orthorhombic Co3Ni5 (space group Cmmm, orthorhombic) by r2SCAN meta-GGA → volume per atom 10.6 Å³/atom
Nd2Ru2O7 (space group Fd-3m) by r2SCAN meta-GGA → E_f -2.36 eV atom⁻¹
monoclinic Cu2Se2SiTe2Zn(101) surface (space group C2, monoclinic) by r2SCAN+rVV10 → specific surface energy 0.54 J/m2
Ag6SnF12 (space group R-3) by r2SCAN+rVV10 → volume per atom 14.8 Å³/atom